DFT results

Compound	Case	Theory	Remark	Result
the gas-phase reaction TiCpF3 → TiCpF2 + F	-	a collision-limit estimate on CCSD(T)//PBE0-D3(BJ)	not checked against measurements	log10 of an upper bound on the high-pressure rate constant in s⁻¹ (200 °C) -38.4; log10 of an upper bound on the high-pressure rate constant in s⁻¹ (300 °C) -28.5; log10 of an upper bound on the high-pressure rate constant in s⁻¹ (400 °C) -21.5
gas-phase reaction WF3(OH)3 → WF3(OH)2 + OH	-	a collision-limit estimate on ωB97M(2)//PBE0-D3(BJ)	not checked against measurements	log10 of an upper bound on the high-pressure rate constant in s⁻¹ (200 °C) -21.4; log10 of an upper bound on the high-pressure rate constant in s⁻¹ (300 °C) -14.4; log10 of an upper bound on the high-pressure rate constant in s⁻¹ (400 °C) -9.6
gas-phase reaction Ca(OiPr)2 → Ca(OiPr) + OiPr	-	a collision-limit estimate on ωB97M(2)//PBE0-D3(BJ)	not checked against measurements	log10 of an upper bound on the high-pressure rate constant in s⁻¹ (200 °C) -25.7; log10 of an upper bound on the high-pressure rate constant in s⁻¹ (300 °C) -18.0; log10 of an upper bound on the high-pressure rate constant in s⁻¹ (400 °C) -12.5
the gas-phase reaction AlMe(NMe2)2 → Al(NMe2)2 + Me	-	a collision-limit estimate on CCSD(T)//PBE0-D3(BJ)	not checked against measurements	log10 of an upper bound on the high-pressure rate constant in s⁻¹ (200 °C) -20.7; log10 of an upper bound on the high-pressure rate constant in s⁻¹ (300 °C) -14.0; log10 of an upper bound on the high-pressure rate constant in s⁻¹ (400 °C) -9.2
gas-phase reaction ZnMe(hfac) → ZnMe + hfac	hfac: hexafluoroacetylacetonato	a collision-limit estimate on CCSD(T)//PBE0-D3(BJ)	not checked against measurements	log10 of an upper bound on the high-pressure rate constant in s⁻¹ (200 °C) -30.2; log10 of an upper bound on the high-pressure rate constant in s⁻¹ (300 °C) -21.6; log10 of an upper bound on the high-pressure rate constant in s⁻¹ (400 °C) -15.4
gas-phase reaction Ti(NMe2)3(OMe) → Ti(NMe2)3 + OMe	-	a collision-limit estimate on CCSD(T)//PBE0-D3(BJ)	not checked against measurements	log10 of an upper bound on the high-pressure rate constant in s⁻¹ (200 °C) -32.2; log10 of an upper bound on the high-pressure rate constant in s⁻¹ (300 °C) -23.4; log10 of an upper bound on the high-pressure rate constant in s⁻¹ (400 °C) -17.2
the gas-phase reaction BF2Cl → BFCl + F	-	a collision-limit estimate on CCSD(T)//PBE0-D3(BJ)	not checked against measurements	log10 of an upper bound on the high-pressure rate constant in s⁻¹ (200 °C) -59.6; log10 of an upper bound on the high-pressure rate constant in s⁻¹ (300 °C) -46.1; log10 of an upper bound on the high-pressure rate constant in s⁻¹ (400 °C) -36.7
gas-phase reaction InCl2(OEt) → InCl(OEt) + Cl	-	a collision-limit estimate on ωB97M(2)//PBE0-D3(BJ)	not checked against measurements	log10 of an upper bound on the high-pressure rate constant in s⁻¹ (200 °C) -23.3; log10 of an upper bound on the high-pressure rate constant in s⁻¹ (300 °C) -16.3; log10 of an upper bound on the high-pressure rate constant in s⁻¹ (400 °C) -11.4
gas-phase reaction ZnMe2(py) → ZnMe2 + pyridine	py: pyridine	a collision-limit estimate on PBE0-D3(BJ)	not checked against measurements; at the collision or kT/h limit	log10 of an upper bound on the high-pressure rate constant in s⁻¹ (200 °C) 13.0
gas-phase reaction BeH2 → BeH + H	-	a collision-limit estimate on ωB97M(2)//PBE0-D3(BJ)	not checked against measurements	log10 of an upper bound on the high-pressure rate constant in s⁻¹ (200 °C) -26.3; log10 of an upper bound on the high-pressure rate constant in s⁻¹ (300 °C) -18.8; log10 of an upper bound on the high-pressure rate constant in s⁻¹ (400 °C) -13.5
gas-phase reaction Hf(NCO)(NMe2)3 → Hf(NMe2)3 + NCO	-	a collision-limit estimate on ωB97M(2)//PBE0-D3(BJ)	not checked against measurements	log10 of an upper bound on the high-pressure rate constant in s⁻¹ (200 °C) -42.7; log10 of an upper bound on the high-pressure rate constant in s⁻¹ (300 °C) -31.9; log10 of an upper bound on the high-pressure rate constant in s⁻¹ (400 °C) -24.4
gas-phase reaction Hf(SiH3)(NMe2)3 → Hf(NMe2)3 + SiH3	-	a collision-limit estimate on ωB97M(2)//PBE0-D3(BJ)	not checked against measurements	log10 of an upper bound on the high-pressure rate constant in s⁻¹ (200 °C) -15.1; log10 of an upper bound on the high-pressure rate constant in s⁻¹ (300 °C) -9.2; log10 of an upper bound on the high-pressure rate constant in s⁻¹ (400 °C) -5.1